Calculated properties

zinc-blende GaSb, Ta_Ga by HSE06 → nearest-neighbour distance d_NN of Ta (neighbour: Sb), charge 0 2.69 angstrom, Ta displacement from the ideal lattice site, charge state 0 0.06 angstrom